First-principles data

crystal; space group; system; experimental value; functional; remark; result
VFe2Co; P4/mmm; (110) surface, 8.1 Å film; -; PBEsol; doubtful; calculated band gap 0.00 eV
Ge₃C; Cm; substitutional Sb impurity at the Ge site (site 1 of 12), 1-in-36 replacement; -; r2SCAN; -; substitution energy 0.77 eV
AgO; P4₂/mmc; substitutional B impurity at the O site, -0.8% equibiaxial strain parallel to (001), B doping level 5%; -; PBE+D3(BJ); -; density of states within about 0.4 eV of the Fermi level 0.468 states/eV per atom
wurtzite MgSe; P63mc; -; MgSe (phase not stated): formation enthalpy -65.2 kcal/mol (298 K); r2SCAN; -; formation energy -1.47 eV per atom